amorphous InGaZnO4, metal with a share of the trapped electrons at an O vacancy holding one H (charge -1; with two electrons trapped on metals) by HSE06 on r²SCAN geometries (remark: such values missed their lab check, which had only other elements; a learned potential made the glass; most sites may ionize in a larger cell; some sites aren't minima in HSE06; some sites include a lasting rearrangement of the glass; most sites are probably less stable than at charge +1) -> average of abs(C_Q) for indium-115 over the 4 sites where it is bound to 4 O and 1 H 216 MHz, ¹¹⁵In NMR quadrupolar coupling magnitude abs(C_Q), averaged over the 8 sites with 5 In–O bonds each 221 MHz
cubic diamond (carbon), substitutional Cd atom, spin-polarized, total moment 1 μB at charge state -1 and 0 μB at charge state -2 by r2SCAN meta-GGA -> total mass-weighted distortion ΔQ (-1/-2) 0.56 amu^½ Å, peak atomic displacement for the -1/-2 charge-state pair 0.04 angstrom
cubic scandium(III) oxide, vacancy-assisted diffusion of substitutional La on Sc sites, path: the lowest for long-range travel, charge -3 by r2SCAN meta-GGA (remark: a rival form or path lies close; not checked against measurements) -> ΔP_min, lowest principal value of the transition-state elastic dipole tensor less the orientational average of the ground-state one (P > 0 for expansion) -8.6 eV, middle principal value of the elastic dipole difference between the transition state and the orientational average of the ground state, positive for expansion -7.7 eV, largest principal value of the saddle-point elastic dipole tensor relative to the orientationally averaged ground-state dipole tensor (positive for lattice expansion) 3.0 eV
rhombohedral LaAlO3 in R-3c, Mn migration by the interstitial mechanism, path: the lowest for long-range travel along one line, charge 0 by r2SCAN meta-GGA (remark: rough, as the host's stress is far from linear; a rival form or path lies close; not checked against measurements) -> pressure derivative of the migration barrier, dE_m/dP 4.6 Å3
uncoated rutile-phase TiO2(110), ordered monolayer of the amine C18H39N (R-NH2 → RNH2*, R = octadecyl) by rev-vdW-DF2 (remark: not checked against measurements; sensitive to the slab's thickness; a small difference, which magnifies errors; at one density or more, not every molecule is bonded to the surface) -> grafting energy per additional molecule between grafting densities of 3.49 and 5.23 nm⁻² (negative = favourable) -2.0 eV
hydroxylated α-cristobalite SiO2(101) (single silanols, 4.9 OH/nm²), band of the bend of OH bonded to Si (mixed with the Si-O stretch of OH bonded to Si; motion of the slab's own bonds; the lower in wavenumber of 2 such; 3 modes per cell) at the reacting site after the step Zn-O-H* + HfCl4 → Zn-O-HfCl3* + HCl (earlier: ZnMe2 binds at O-H and loses Me as CH4, then H2O replaces the grafted group's Me with OH, releasing CH4), A_cell = 1.6 nm² by r²SCAN+rVV10 (remark: the product may have lower forms) -> band composition (share of the assigned motion) 48 %
tetragonal Nb4N3 in I4/mmm, no. 139, vacancy-assisted Y migration, at a Nb lattice site with a paired Nb vacancy, rich limits bounded by the pure elements or by spontaneously forming vacancies, no competing compounds included by r2SCAN meta-GGA (remark: this method missed its lab check; diffusion in real samples may be far faster) -> Nb-rich activation energy for diffusion via equilibrium vacancies 5.46 eV, N-rich activation energy for diffusion via equilibrium vacancies 3.83 eV
gaseous Ni(CO)4, name: tetracarbonylnickel by PBE0-D3(BJ)//ωB97X-D3(BJ) (remark: the ion is at best metastable) -> EA_ad 0.28 eV